Calculated properties

[r2SCAN+rVV10] monoclinic Mg3PoSe2 (Cc): volumetric mass density = 4.19 g/cm^3, energy above the lowest-energy combination of other phases = 35 meV per atom, cohesive energy (E_coh) = 3.41 eV/atom
[r2SCAN meta-GGA] Rb2BiAuO4 (P-1): volumetric mass density = 6.07 g/cm^3, energy above the lowest-energy combination of other phases = 13 meV per atom, cohesive energy (E_coh) = 3.48 eV/atom
[r2SCAN meta-GGA] CrFeAl2 (Fm-3m): volumetric mass density = 5.23 g/cm^3, energy above the lowest-energy combination of other phases = 49 meV per atom, cohesive energy (E_coh) = 4.02 eV/atom, Fermi-level density of states = 0.44 per eV per atom
[r2SCAN meta-GGA] orthorhombic Fe2OCl4 (Pmmn): volumetric mass density = 2.57 g/cm^3, energy above the lowest-energy combination of other phases = 32 meV per atom, cohesive energy (E_coh) = 3.68 eV/atom